Calculated properties

- monoclinic HfO2 (space group P2_1/c), Nb_Hf–Si_Hf pair, charge -2, spin 1/2, about C1 symmetry, nucleus: Hf with 7 O at 2.04 to 2.23 Å, 5.21 Å from the atom with the most spin: PBEsol on HSE06 geometries (remark: may be spin-contaminated) N↑ − N↓ in the atom's Voronoi cell -0.010 electrons
- 4H-SiC (space group P63mc), Ge on Si's site next to O on C's site, 4H polytype, charge +1, spin 1/2, on the hexagonal site of C and the quasi-cubic site of Si, about Cs symmetry, nucleus: Si with 4 C at 1.87 to 1.89 Å, 3.09 Å from the atom with the most spin, mean of 2 alike: r2SCAN on HSE06 geometries N↑ − N↓ in the atom's Voronoi cell 0.008 electrons